First-principles data

Formula & System & Theory & Shortest Hf–O bond [angstrom] & Length of the longest hafnium–oxygen bond [angstrom] & Hf–O bond length to the adsorbate [angstrom] \\
\hline
hydroxylated ($\bar{1}$11) face of monoclinic-phase HfO$_2$ bearing 2.3 terminal and 2.3 bridging OH groups per square nanometer & surface Hf atom (bonded to 6 O, and to O of the adsorbate; 1.9 Å below the adsorbate-free surface's top heavy atom; one of 2 alike) beside intact adsorbed tricarbonyl(1,3-cyclohexadiene)ruthenium, areal coverage of 0.76 per square nanometer & r²SCAN+rVV10 & 2.00 & 2.24 & 2.54 \\